Computed values

At the PBEsol level, S substituting for P (next to 6 Nb) in TaNb3As2P2 (space group Cm) (25% S) shows a density of states within about 0.4 eV of the Fermi energy of 0.276 states/eV per atom.

At the r²SCAN level, Si7C3Ge4 (space group R3m) shows a density of states within about 0.4 eV of the Fermi energy of 0.101 states/eV per atom.

According to rSCAN, beta-TiCl3 has a density of states within about 0.4 eV of the Fermi energy of 0.392 states/eV per atom.

At the PBE+D4 level, Cs(Ba) in Ba2Ag2PBi (space group P-6m2, hexagonal) (5.56% Cs doping) shows a density of states within about 0.4 eV of the Fermi energy of 0.089 states/eV per atom.

At the WC level, V(Hf)^0 in HfTa2C3 (space group P-3m1, trigonal) (24 atoms/cell) shows a density of states within about 0.4 eV of the Fermi energy of 0.262 states/eV per atom.

According to LDA, ZrTiS3Se (space group P3m1) has a density of states within about 0.4 eV of the Fermi energy of 0.279 states/eV per atom.

At the PBE level, C(i)^0 in rhombohedral Sb (32 atoms/cell) shows a density of states within about 0.4 eV of the Fermi energy of 0.307 states/eV per atom.

According to PBE, Zr2TiN3 (space group P-3m1, trigonal) has a density of states within about 0.4 eV of the Fermi energy of 0.351 states/eV per atom.

According to PBEsol, In(Ru) in cubic RuTe2 (12.5% In doping) has a density of states within about 0.4 eV of the Fermi energy of 0.292 states/eV per atom.

According to PBEsol, Zn substituting for Ga in Fe6Ga2C (space group P4/mmm) (25% Zn) has a density of states within about 0.4 eV of the Fermi energy of 0.815 states/eV per atom, a spin polarization ratio near the Fermi energy of -47.47 %, a total spin moment ms of the cell of 21.17 μB and a largest single-site spin moment (m_max) of 2.243 μB.

According to r²SCAN, NbW2Mo2C5 (space group P3m1, trigonal) has a density of states within about 0.4 eV of the Fermi energy of 0.298 states/eV per atom.

At the PBE level, Ge(P) (site 1 of 4) in PtSn3P2 (space group P1, triclinic) (25% Ge doping) shows a density of states within about 0.4 eV of the Fermi energy of 0.299 states/eV per atom.

According to PBE, L12 YPt3 has a density of states within about 0.4 eV of the Fermi energy of 0.600 states/eV per atom.

According to r²SCAN, Hf2Zr2TiN5 (space group C2/m) has a density of states within about 0.4 eV of the Fermi energy of 0.356 states/eV per atom.

According to WC, ε-TiO has a density of states within about 0.4 eV of the Fermi energy of 0.203 states/eV per atom.

According to r²SCAN+D3(BJ), Bi(Mo) in NbMoSe4 (space group P-6m2, hexagonal) (1-in-4 replacement) has a density of states within about 0.4 eV of the Fermi energy of 0.584 states/eV per atom.

At the revPBE level, Zr(W) in WRuP2 (space group Pmn21, orthorhombic) (25% Zr doping) shows a density of states within about 0.4 eV of the Fermi energy of 0.586 states/eV per atom.

According to r²SCAN, rock-salt ScAs has a density of states within about 0.4 eV of the Fermi energy of 0.115 states/eV per atom.

According to PBE, Mo(W)^0 in W2Mo (space group P-3m1, trigonal) (27 atoms/cell) has a density of states within about 0.4 eV of the Fermi energy of 0.538 states/eV per atom.

According to r²SCAN+rVV10, PtSSe (space group P-3m1) has a density of states within about 0.4 eV of the Fermi energy of 0.158 states/eV per atom.

At the r²SCAN level, Pb(Ge) (next to 2 Ge, 2 Ni and 4 Pd) in PdNiGeSi (space group Pm, monoclinic) (1-in-8 replacement) shows a density of states within about 0.4 eV of the Fermi energy of 0.291 states/eV per atom.

According to PBEsol, Be24HfMn (space group C2/m, monoclinic) has a density of states within about 0.4 eV of the Fermi energy of 0.210 states/eV per atom, a spin polarization ratio near the Fermi energy of -1.91 % and a largest single-site spin moment (m_max) of 2.226 μB.

According to LDA, Cl(Ge)^0 in Zr2Ge2PCl (space group P4mm, tetragonal) (24 atoms/cell) has a density of states within about 0.4 eV of the Fermi energy of 0.367 states/eV per atom.

At the PBE level, V(La)^0 in La2Al2I (space group P63/mmc, hexagonal) (30 atoms/cell) shows a density of states within about 0.4 eV of the Fermi energy of 0.507 states/eV per atom.